Relaxed structures from a DFT study of atomic H adsorbed on Co/Si-terminated CoSi(100) precovered with 3.2 Me-amd per nm²

They can include metastable forms and reference structures, such as a clean host or a free molecule. Learned potentials proposed many of the starting structures, and made any amorphous part.

A slab (C20Co64H46N10Si64), relaxed in rev-vdW-DF2 with the first 64 atoms held:
204
Lattice="12.4992 0 0 0 12.4992 0 0 0 25" pbc="T T F"
Co 0 2.219 6
Co 6.25 2.219 6
Co 3.125 5.344 6
Co 9.374 5.344 6
Co 0 8.469 6
Co 6.25 8.469 6
Co 3.125 11.594 6
Co 9.374 11.594 6
Si 0.983 0 6.055
Si 7.232 0 6.055
Si 4.107 3.125 6.055
Si 10.357 3.125 6.055
Si 0.983 6.25 6.055
Si 7.232 6.25 6.055
Si 4.107 9.374 6.055
Si 10.357 9.374 6.055
Si 4.687 0.58 6.874
Si 10.937 0.58 6.874
Co 2.468 1.562 6.929
Co 8.718 1.562 6.929
Si 1.562 3.704 6.874
Si 7.812 3.704 6.874
Co 5.593 4.687 6.929
Co 11.842 4.687 6.929
Si 4.687 6.829 6.874
Si 10.937 6.829 6.874
Co 2.468 7.812 6.929
Co 8.718 7.812 6.929
Si 1.562 9.954 6.874
Si 7.812 9.954 6.874
Co 5.593 10.937 6.929
Co 11.842 10.937 6.929
Co 4.687 2.468 8.21
Co 10.937 2.468 8.21
Co 1.562 5.593 8.21
Co 7.812 5.593 8.21
Co 4.687 8.718 8.21
Co 10.937 8.718 8.21
Co 1.562 11.842 8.21
Co 7.812 11.842 8.21
Si 0.58 1.562 8.264
Si 6.829 1.562 8.264
Si 3.704 4.687 8.264
Si 9.954 4.687 8.264
Si 0.58 7.812 8.264
Si 6.829 7.812 8.264
Si 3.704 10.937 8.264
Si 9.954 10.937 8.264
Co 5.344 0 9.139
Co 11.594 0 9.139
Si 3.125 0.983 9.084
Si 9.374 0.983 9.084
Co 2.219 3.125 9.139
Co 8.469 3.125 9.139
Si 0 4.107 9.084
Si 6.25 4.107 9.084
Co 5.344 6.25 9.139
Co 11.594 6.25 9.139
Si 3.125 7.232 9.084
Si 9.374 7.232 9.084
Co 2.219 9.374 9.139
Co 8.469 9.374 9.139
Si 0 10.357 9.084
Si 6.25 10.357 9.084
Co 0.017 2.228 10.427
Co 6.262 2.232 10.429
Co 3.133 5.34 10.418
Co 9.387 5.349 10.422
Co 0.005 8.472 10.411
Co 6.271 8.464 10.417
Co 3.145 11.607 10.418
Co 9.396 11.596 10.426
Si 0.99 0.012 10.481
Si 7.241 0.002 10.491
Si 4.104 3.12 10.508
Si 10.361 3.114 10.507
Si 0.977 6.223 10.491
Si 7.234 6.24 10.501
Si 4.112 9.37 10.464
Si 10.354 9.364 10.489
Si 10.968 0.548 11.339
Si 4.692 0.561 11.302
Co 8.748 1.514 11.334
Si 1.574 3.656 11.349
Si 7.814 3.681 11.304
Si 4.698 6.806 11.308
Si 10.945 6.811 11.319
Co 2.47 7.788 11.291
Si 1.598 9.941 11.278
Si 7.84 9.938 11.321
Co 5.607 10.907 11.271
Co 11.848 10.921 11.316
Co 2.482 1.533 11.359
Co 5.595 4.666 11.363
Co 11.853 4.66 11.361
Co 8.727 7.787 11.354
Co 4.728 2.44 12.612
Co 10.995 2.439 12.608
Co 1.596 5.554 12.601
Co 7.839 5.568 12.601
Co 4.724 8.743 12.56
Co 10.953 8.719 12.601
Co 1.606 11.831 12.567
Co 7.88 11.87 12.598
Si 3.721 4.626 12.819
Si 9.99 4.691 12.834
Si 0.603 7.764 12.771
Si 6.84 7.764 12.784
Si 3.717 10.921 12.844
Si 9.952 10.891 12.82
Si 0.599 1.503 12.864
Si 6.857 1.577 12.857
Co 8.495 3.07 13.358
Si 3.179 7.174 13.421
Si 0.134 10.204 13.376
Si 6.315 10.326 13.387
Co 5.385 12.429 13.364
Co 2.26 2.979 13.525
Co 5.323 6.194 13.49
Co 11.646 6.194 13.463
Co 2.234 9.235 13.457
Co 8.432 9.264 13.531
Si 3.234 0.869 13.633
Si 9.551 0.922 13.618
Si 9.441 7.146 13.622
Co 11.657 12.276 13.552
Si 0.042 4.046 13.652
Si 6.32 4.061 13.658
H 2.257 9.438 14.959
N 2.498 2.987 15.449
H 9.571 4.912 15.394
N 5.484 6.326 15.418
N 11.931 6.349 15.381
N 9.01 6.925 15.417
H 5.135 8.387 15.358
H 11.45 8.38 15.432
N 3.004 0.734 15.472
N 9.489 0.75 15.46
H 12.081 1.994 15.518
H 7.969 2.133 15.463
N 5.946 4.059 15.497
N 12.156 4.063 15.477
H 2.064 5.034 15.465
N 8.411 9.151 15.47
H 3.427 11.182 15.539
N 11.533 12.189 15.48
H 5.754 1.984 15.614
H 8.115 11.206 15.612
H 0.993 11.493 15.632
C 12.021 7.652 16.027
C 10.477 0.127 16.139
C 2.765 1.889 16.141
C 2.526 4.283 16.117
C 5.724 5.245 16.132
C 12.097 5.262 16.109
C 9.076 5.624 16.067
C 5.183 7.582 16.102
H 0.569 8.007 16.053
C 8.615 8.013 16.114
C 8.459 1.458 16.185
C 12.013 2.83 16.224
C 8.004 10.318 16.243
C 3.459 12.054 16.206
C 5.785 2.852 16.29
H 3.564 4.605 16.271
H 8.07 5.226 16.267
C 0.106 11.581 16.262
H 6.937 10.254 16.542
H 7.684 0.784 16.596
H 4.195 7.54 16.599
H 12.335 10.565 16.61
H 4.499 12.17 16.568
H 11.026 2.782 16.718
H 4.838 2.882 16.84
H 5.943 7.853 16.851
H 8.866 2.082 17.001
H 0.295 2.688 16.991
H 6.588 2.709 17.031
H 9.644 5.653 17.008
H 2.01 4.292 17.088
H 11.619 7.65 17.054
H 2.813 11.829 17.069
H 0.366 12.191 17.147
H 8.612 10.453 17.152
C 5.739 5.256 17.644
C 12.249 5.347 17.611
C 8.474 7.921 17.616
C 10.378 12.48 17.638
C 2.802 1.839 17.652
H 0.623 5.967 17.866
H 8.19 6.913 17.936
H 9.349 0.1 17.992
H 1.967 1.22 18.02
H 3.727 1.369 18.016
H 6.559 4.636 18.035
H 5.847 6.269 18.041
H 7.729 8.626 17.999
H 10.737 11.49 17.951
H 2.719 2.829 18.109
H 12.38 4.362 18.07
H 4.801 4.842 18.052
H 11.375 5.822 18.082
H 9.438 8.163 18.099
H 11.004 0.731 18.151

A slab (C20Co64H46N10Si64), relaxed in rev-vdW-DF2 with the first 64 atoms held:
204
Lattice="12.4992 0 0 0 12.4992 0 0 0 25" pbc="T T F"
Co 0 2.219 6
Co 6.25 2.219 6
Co 3.125 5.344 6
Co 9.374 5.344 6
Co 0 8.469 6
Co 6.25 8.469 6
Co 3.125 11.594 6
Co 9.374 11.594 6
Si 0.983 0 6.055
Si 7.232 0 6.055
Si 4.107 3.125 6.055
Si 10.357 3.125 6.055
Si 0.983 6.25 6.055
Si 7.232 6.25 6.055
Si 4.107 9.374 6.055
Si 10.357 9.374 6.055
Si 4.687 0.58 6.874
Si 10.937 0.58 6.874
Co 2.468 1.562 6.929
Co 8.718 1.562 6.929
Si 1.562 3.704 6.874
Si 7.812 3.704 6.874
Co 5.593 4.687 6.929
Co 11.842 4.687 6.929
Si 4.687 6.829 6.874
Si 10.937 6.829 6.874
Co 2.468 7.812 6.929
Co 8.718 7.812 6.929
Si 1.562 9.954 6.874
Si 7.812 9.954 6.874
Co 5.593 10.937 6.929
Co 11.842 10.937 6.929
Co 4.687 2.468 8.21
Co 10.937 2.468 8.21
Co 1.562 5.593 8.21
Co 7.812 5.593 8.21
Co 4.687 8.718 8.21
Co 10.937 8.718 8.21
Co 1.562 11.842 8.21
Co 7.812 11.842 8.21
Si 0.58 1.562 8.264
Si 6.829 1.562 8.264
Si 3.704 4.687 8.264
Si 9.954 4.687 8.264
Si 0.58 7.812 8.264
Si 6.829 7.812 8.264
Si 3.704 10.937 8.264
Si 9.954 10.937 8.264
Co 5.344 0 9.139
Co 11.594 0 9.139
Si 3.125 0.983 9.084
Si 9.374 0.983 9.084
Co 2.219 3.125 9.139
Co 8.469 3.125 9.139
Si 0 4.107 9.084
Si 6.25 4.107 9.084
Co 5.344 6.25 9.139
Co 11.594 6.25 9.139
Si 3.125 7.232 9.084
Si 9.374 7.232 9.084
Co 2.219 9.374 9.139
Co 8.469 9.374 9.139
Si 0 10.357 9.084
Si 6.25 10.357 9.084
Co 0.017 2.228 10.427
Co 6.262 2.232 10.429
Co 3.133 5.34 10.418
Co 9.387 5.349 10.422
Co 0.006 8.472 10.411
Co 6.271 8.464 10.417
Co 3.145 11.607 10.418
Co 9.396 11.596 10.426
Si 0.99 0.011 10.481
Si 7.241 0.002 10.491
Si 4.104 3.12 10.508
Si 10.361 3.113 10.507
Si 0.977 6.223 10.491
Si 7.234 6.24 10.501
Si 4.113 9.37 10.464
Si 10.354 9.364 10.489
Si 10.967 0.548 11.339
Si 4.692 0.561 11.302
Co 8.748 1.514 11.334
Si 1.573 3.656 11.349
Si 7.814 3.68 11.304
Si 4.698 6.806 11.309
Si 10.945 6.811 11.318
Co 2.471 7.787 11.292
Si 1.598 9.94 11.278
Si 7.84 9.938 11.322
Co 5.607 10.907 11.271
Co 11.848 10.921 11.316
Co 2.482 1.533 11.359
Co 5.594 4.665 11.363
Co 11.853 4.66 11.361
Co 8.727 7.787 11.354
Co 4.727 2.44 12.611
Co 10.994 2.438 12.608
Co 1.596 5.554 12.601
Co 7.839 5.567 12.601
Co 4.724 8.743 12.56
Co 10.953 8.719 12.601
Co 1.607 11.83 12.567
Co 7.88 11.869 12.598
Si 3.721 4.625 12.819
Si 9.99 4.69 12.834
Si 0.604 7.764 12.771
Si 6.84 7.763 12.784
Si 3.717 10.921 12.844
Si 9.952 10.89 12.82
Si 0.598 1.502 12.864
Si 6.857 1.577 12.857
Co 8.495 3.07 13.358
Si 3.179 7.174 13.423
Si 0.134 10.204 13.375
Si 6.314 10.326 13.387
Co 5.385 12.429 13.363
Co 2.259 2.979 13.525
Co 5.324 6.193 13.492
Co 11.646 6.193 13.463
Co 2.234 9.235 13.457
Co 8.432 9.264 13.532
Si 3.234 0.869 13.633
Si 9.551 0.922 13.619
Si 9.442 7.146 13.62
Co 11.657 12.276 13.552
Si 0.041 4.046 13.652
Si 6.32 4.059 13.657
H 2.256 9.438 14.959
N 2.494 2.986 15.449
H 9.583 4.913 15.397
N 5.483 6.32 15.421
N 11.929 6.348 15.381
N 9.007 6.922 15.414
H 5.178 8.388 15.362
H 11.447 8.379 15.432
N 3.002 0.733 15.472
N 9.49 0.749 15.46
H 12.08 1.993 15.518
H 7.978 2.14 15.466
N 5.942 4.052 15.495
N 12.153 4.062 15.477
H 2.061 5.033 15.464
N 8.407 9.148 15.471
H 3.429 11.182 15.538
N 11.533 12.187 15.479
H 5.775 1.975 15.605
H 8.112 11.203 15.614
H 0.994 11.49 15.632
C 12.017 7.651 16.027
C 10.478 0.124 16.139
C 2.761 1.887 16.141
C 2.52 4.281 16.118
C 5.716 5.236 16.134
C 12.093 5.261 16.109
C 9.072 5.62 16.063
C 5.184 7.578 16.102
H 0.565 8.007 16.055
C 8.607 8.007 16.112
C 8.463 1.46 16.187
C 12.011 2.829 16.224
H 8.066 5.215 16.245
C 7.999 10.315 16.244
C 3.459 12.054 16.206
C 5.786 2.841 16.283
H 3.558 4.603 16.277
C 0.105 11.577 16.262
H 6.932 10.252 16.542
H 7.685 0.789 16.596
H 4.178 7.553 16.561
H 12.335 10.56 16.607
H 4.498 12.172 16.569
H 11.023 2.78 16.717
H 4.832 2.857 16.82
H 5.921 7.83 16.88
H 8.872 2.08 17.005
H 0.292 2.688 16.991
H 6.582 2.708 17.034
H 9.623 5.653 17.014
H 1.999 4.29 17.087
H 11.614 7.649 17.054
H 2.813 11.827 17.068
H 0.365 12.185 17.148
H 8.607 10.449 17.154
C 5.722 5.235 17.645
C 12.242 5.345 17.611
C 8.454 7.901 17.612
C 10.378 12.474 17.638
C 2.795 1.837 17.652
H 0.612 5.969 17.869
H 8.101 6.908 17.91
H 10.735 11.483 17.949
H 9.349 0.096 17.992
H 1.959 1.217 18.018
H 3.719 1.368 18.018
H 4.822 4.739 18.044
H 6.588 4.678 18.034
H 7.755 8.646 18.006
H 2.71 2.827 18.109
H 12.376 4.361 18.07
H 11.364 5.816 18.08
H 5.745 6.248 18.054
H 9.429 8.065 18.104
H 11.005 0.723 18.153

A slab (C20Co64H46N10Si64), relaxed in rev-vdW-DF2 with the first 64 atoms held:
204
Lattice="12.4992 0 0 0 12.4992 0 0 0 25" pbc="T T F"
Co 0 2.219 6
Co 6.25 2.219 6
Co 3.125 5.344 6
Co 9.374 5.344 6
Co 0 8.469 6
Co 6.25 8.469 6
Co 3.125 11.594 6
Co 9.374 11.594 6
Si 0.983 0 6.055
Si 7.232 0 6.055
Si 4.107 3.125 6.055
Si 10.357 3.125 6.055
Si 0.983 6.25 6.055
Si 7.232 6.25 6.055
Si 4.107 9.374 6.055
Si 10.357 9.374 6.055
Si 4.687 0.58 6.874
Si 10.937 0.58 6.874
Co 2.468 1.562 6.929
Co 8.718 1.562 6.929
Si 1.562 3.704 6.874
Si 7.812 3.704 6.874
Co 5.593 4.687 6.929
Co 11.842 4.687 6.929
Si 4.687 6.829 6.874
Si 10.937 6.829 6.874
Co 2.468 7.812 6.929
Co 8.718 7.812 6.929
Si 1.562 9.954 6.874
Si 7.812 9.954 6.874
Co 5.593 10.937 6.929
Co 11.842 10.937 6.929
Co 4.687 2.468 8.21
Co 10.937 2.468 8.21
Co 1.562 5.593 8.21
Co 7.812 5.593 8.21
Co 4.687 8.718 8.21
Co 10.937 8.718 8.21
Co 1.562 11.842 8.21
Co 7.812 11.842 8.21
Si 0.58 1.562 8.264
Si 6.829 1.562 8.264
Si 3.704 4.687 8.264
Si 9.954 4.687 8.264
Si 0.58 7.812 8.264
Si 6.829 7.812 8.264
Si 3.704 10.937 8.264
Si 9.954 10.937 8.264
Co 5.344 0 9.139
Co 11.594 0 9.139
Si 3.125 0.983 9.084
Si 9.374 0.983 9.084
Co 2.219 3.125 9.139
Co 8.469 3.125 9.139
Si 0 4.107 9.084
Si 6.25 4.107 9.084
Co 5.344 6.25 9.139
Co 11.594 6.25 9.139
Si 3.125 7.232 9.084
Si 9.374 7.232 9.084
Co 2.219 9.374 9.139
Co 8.469 9.374 9.139
Si 0 10.357 9.084
Si 6.25 10.357 9.084
Co 0.006 2.21 10.412
Co 6.266 2.219 10.423
Co 3.14 5.348 10.42
Co 9.385 5.348 10.425
Co 0.017 8.48 10.419
Co 6.269 8.482 10.422
Co 3.147 11.593 10.42
Co 9.39 11.599 10.424
Si 4.115 3.121 10.485
Si 10.351 3.122 10.473
Si 7.234 6.247 10.498
Si 0.985 6.251 10.483
Si 4.112 9.37 10.5
Si 10.357 9.368 10.498
Si 0.988 12.48 10.483
Si 7.232 12.487 10.495
Si 4.714 0.566 11.319
Si 10.966 0.555 11.31
Co 2.478 1.54 11.3
Co 8.713 1.553 11.329
Si 1.571 3.68 11.295
Si 7.827 3.681 11.335
Co 5.616 4.64 11.326
Co 11.855 4.641 11.296
Si 4.689 6.811 11.285
Si 10.937 6.794 11.299
Co 2.48 7.79 11.348
Si 1.583 9.935 11.323
Si 7.834 9.931 11.335
Co 8.729 7.79 11.351
Co 5.608 10.915 11.36
Co 11.858 10.909 11.358
Co 4.733 2.495 12.594
Co 10.965 2.484 12.575
Co 1.595 5.574 12.568
Co 7.846 5.581 12.596
Co 4.731 8.692 12.595
Co 10.982 8.671 12.583
Co 7.839 11.835 12.612
Co 1.599 11.854 12.598
Si 0.575 1.543 12.755
Si 6.819 1.534 12.822
Si 3.713 4.673 12.812
Si 9.95 4.659 12.835
Si 0.61 7.797 12.813
Si 6.872 7.808 12.841
Si 3.725 10.899 12.784
Si 9.987 10.893 12.809
Co 5.343 6.203 13.331
Si 3.189 0.948 13.436
Si 9.479 0.876 13.401
Co 11.621 6.16 13.372
Co 2.195 3.042 13.486
Si 0.083 4.046 13.459
Co 2.272 9.287 13.469
Co 8.531 9.283 13.5
Co 5.322 12.408 13.531
Co 11.629 12.412 13.509
Co 8.482 2.961 13.555
Si 6.384 4.082 13.608
Si 3.182 7.142 13.616
Si 9.464 7.153 13.636
Si 0.061 10.253 13.592
Si 6.314 10.27 13.618
H 2.462 1.982 14.682
H 2.424 4.968 15.424
H 4.691 5.33 15.445
N 2.717 7.044 15.424
H 6.382 8.038 15.401
H 12.49 8.033 15.38
N 2.521 9.335 15.4
N 8.777 9.369 15.427
N 5.914 10.076 15.429
N 12.116 10.085 15.398
H 8.284 11.402 15.422
N 11.959 12.384 15.448
H 12.337 1.943 15.52
N 8.363 3.011 15.482
N 6.298 4.024 15.455
N 9.223 7.105 15.48
N 5.456 12.334 15.47
H 5.163 1.891 15.603
H 10.391 2.633 15.639
H 9.626 5.07 15.551
H 1.77 11.273 15.62
H 3.505 11.16 15.668
C 2.593 10.656 16
C 7.316 3.463 16.145
C 2.279 5.826 16.096
C 2.642 8.225 16.1
C 9.024 8.277 16.132
C 5.958 8.781 16.091
C 12.152 8.807 16.084
C 8.714 10.66 16.108
C 5.627 11.194 16.127
C 12.023 11.232 16.103
C 12.354 1.078 16.191
C 9.491 2.496 16.244
C 5.237 4.709 16.173
C 9.598 5.922 16.239
C 5.101 1.011 16.25
H 1.195 5.863 16.318
H 9.385 1.41 16.437
H 4.948 8.436 16.352
H 11.156 8.514 16.427
H 9.723 11.012 16.374
H 4.059 0.949 16.627
H 0.892 0.988 16.565
H 4.513 4.008 16.628
H 10.599 6.017 16.703
H 0.332 8.817 16.946
H 5.63 5.385 16.953
H 2.824 5.633 17.035
H 8.866 5.699 17.032
H 6.578 8.794 16.999
H 8.102 10.64 17.023
H 5.769 1.155 17.116
H 11.702 1.291 17.056
H 2.566 10.655 17.101
H 9.64 3.018 17.205
C 7.222 3.364 17.65
C 2.696 8.153 17.61
C 9.076 8.255 17.645
C 5.481 11.15 17.629
C 12.04 11.197 17.613
H 3.584 7.588 17.934
H 7.686 2.436 18.008
H 6.179 3.376 17.983
H 1.819 7.614 18.001
H 8.21 7.701 18.044
H 9.974 7.735 18.009
H 5.389 10.128 18.008
H 11.639 10.253 17.998
H 0.568 11.31 18.001
H 4.596 11.717 17.95
H 11.444 12.02 18.028
H 7.74 4.203 18.146
H 2.726 9.137 18.085
H 9.067 9.26 18.076
H 6.355 11.617 18.115

A slab (C20Co64H46N10Si64), relaxed in rev-vdW-DF2 with the first 64 atoms held:
204
Lattice="12.4992 0 0 0 12.4992 0 0 0 25" pbc="T T F"
Co 0 2.219 6
Co 6.25 2.219 6
Co 3.125 5.344 6
Co 9.374 5.344 6
Co 0 8.469 6
Co 6.25 8.469 6
Co 3.125 11.594 6
Co 9.374 11.594 6
Si 0.983 0 6.055
Si 7.232 0 6.055
Si 4.107 3.125 6.055
Si 10.357 3.125 6.055
Si 0.983 6.25 6.055
Si 7.232 6.25 6.055
Si 4.107 9.374 6.055
Si 10.357 9.374 6.055
Si 4.687 0.58 6.874
Si 10.937 0.58 6.874
Co 2.468 1.562 6.929
Co 8.718 1.562 6.929
Si 1.562 3.704 6.874
Si 7.812 3.704 6.874
Co 5.593 4.687 6.929
Co 11.842 4.687 6.929
Si 4.687 6.829 6.874
Si 10.937 6.829 6.874
Co 2.468 7.812 6.929
Co 8.718 7.812 6.929
Si 1.562 9.954 6.874
Si 7.812 9.954 6.874
Co 5.593 10.937 6.929
Co 11.842 10.937 6.929
Co 4.687 2.468 8.21
Co 10.937 2.468 8.21
Co 1.562 5.593 8.21
Co 7.812 5.593 8.21
Co 4.687 8.718 8.21
Co 10.937 8.718 8.21
Co 1.562 11.842 8.21
Co 7.812 11.842 8.21
Si 0.58 1.562 8.264
Si 6.829 1.562 8.264
Si 3.704 4.687 8.264
Si 9.954 4.687 8.264
Si 0.58 7.812 8.264
Si 6.829 7.812 8.264
Si 3.704 10.937 8.264
Si 9.954 10.937 8.264
Co 5.344 0 9.139
Co 11.594 0 9.139
Si 3.125 0.983 9.084
Si 9.374 0.983 9.084
Co 2.219 3.125 9.139
Co 8.469 3.125 9.139
Si 0 4.107 9.084
Si 6.25 4.107 9.084
Co 5.344 6.25 9.139
Co 11.594 6.25 9.139
Si 3.125 7.232 9.084
Si 9.374 7.232 9.084
Co 2.219 9.374 9.139
Co 8.469 9.374 9.139
Si 0 10.357 9.084
Si 6.25 10.357 9.084
Co 0.016 2.225 10.424
Co 6.267 2.226 10.419
Co 3.137 5.336 10.412
Co 9.39 5.343 10.426
Co 0.01 8.47 10.425
Co 6.266 8.477 10.421
Co 3.141 11.605 10.417
Co 9.393 11.606 10.423
Si 4.11 3.11 10.486
Si 10.358 3.111 10.496
Si 0.98 6.242 10.476
Si 7.24 6.247 10.485
Si 4.111 9.38 10.481
Si 10.356 9.37 10.498
Si 0.982 12.491 10.497
Si 7.235 12.495 10.501
Si 4.702 0.556 11.321
Si 10.961 0.552 11.336
Si 1.596 3.684 11.312
Si 7.836 3.686 11.326
Co 5.603 4.672 11.299
Co 11.844 4.676 11.33
Si 4.707 6.813 11.296
Si 10.951 6.802 11.336
Co 2.48 7.764 11.29
Co 8.736 7.763 11.329
Si 1.565 9.913 11.299
Si 7.81 9.935 11.29
Co 5.603 10.919 11.349
Co 2.478 1.532 11.357
Co 8.733 1.537 11.357
Co 11.855 10.91 11.351
Co 4.717 2.46 12.592
Co 10.967 2.456 12.611
Co 1.608 5.614 12.585
Co 7.856 5.613 12.595
Co 4.723 8.713 12.565
Co 10.965 8.698 12.595
Co 1.61 11.787 12.581
Co 7.857 11.819 12.598
Si 0.612 1.513 12.807
Si 6.852 1.531 12.788
Si 3.726 4.652 12.793
Si 9.946 4.654 12.819
Si 0.572 7.78 12.832
Si 6.831 7.788 12.837
Si 3.738 10.92 12.835
Si 9.996 10.931 12.841
Co 8.463 9.329 13.334
Si 0.109 4.003 13.402
Si 6.313 4.057 13.435
Si 3.238 7.164 13.432
Co 2.255 9.27 13.373
Co 2.252 3.045 13.501
Co 8.461 3.019 13.527
Co 5.351 6.109 13.489
Co 5.395 12.421 13.467
Co 11.665 12.394 13.502
Si 3.174 0.878 13.597
Si 9.45 0.89 13.621
Co 11.602 6.081 13.561
Si 9.495 7.205 13.608
Si 0.089 10.258 13.624
Si 6.305 10.275 13.629
H 5.334 6.171 15.004
N 5.647 0.002 15.392
N 9.063 0.702 15.433
N 2.732 0.753 15.407
H 11.469 2.003 15.441
N 2.619 3.052 15.435
H 7.773 8.422 15.439
N 5.863 10.211 15.438
H 2.455 11.187 15.364
H 9.52 11.162 15.402
N 11.922 12.46 15.43
H 4.984 1.976 15.484
N 8.582 2.957 15.464
H 2.87 5.128 15.499
N 11.457 6.116 15.489
N 9.393 7.133 15.453
H 5.504 8.144 15.466
H 0.242 8.156 15.521
N 12.361 10.195 15.467
H 8.231 5.007 15.587
H 0.986 5.747 15.666
H 6.673 1.772 15.856
C 5.689 1.318 16.007
C 11.875 1.245 16.124
C 8.774 1.824 16.126
C 2.709 1.912 16.102
C 10.405 6.566 16.145
C 5.39 9.015 16.124
C 5.8 11.4 16.1
C 12.164 11.361 16.127
C 9.106 11.907 16.095
C 2.657 11.98 16.102
C 8.186 4.127 16.235
C 2.996 4.263 16.156
C 8.314 7.796 16.166
C 0.217 9.001 16.217
C 0.08 5.6 16.259
H 0.388 1.573 16.408
H 4.067 4.243 16.436
H 12.478 4.512 16.444
H 4.31 9.095 16.356
H 8.098 11.567 16.366
H 7.14 4.037 16.594
H 7.59 7.081 16.596
H 3.586 11.726 16.628
H 1.215 9.081 16.691
H 1.841 11.985 16.829
H 11.249 1.228 17.031
H 8.69 8.464 16.961
H 11.973 8.778 17
H 9.734 11.917 16.997
H 5.449 1.314 17.08
H 8.836 4.289 17.111
H 2.4 4.42 17.072
H 5.933 8.815 17.064
H 0.218 6.115 17.226
C 8.655 1.795 17.632
C 2.825 1.914 17.608
C 10.303 6.466 17.65
C 12.203 11.323 17.639
C 5.912 11.363 17.61
H 3.687 2.519 17.924
H 6.686 10.643 17.914
H 8.663 0.777 18.032
H 2.946 0.907 18.02
H 7.726 2.285 17.957
H 10.766 5.539 18.011
H 9.258 6.475 17.976
H 0.577 10.767 18.006
H 11.314 10.793 18.023
H 6.169 12.338 18.035
H 1.932 2.371 18.065
H 9.488 2.352 18.093
H 10.816 7.307 18.148
H 4.969 11.027 18.073
H 12.222 12.322 18.083
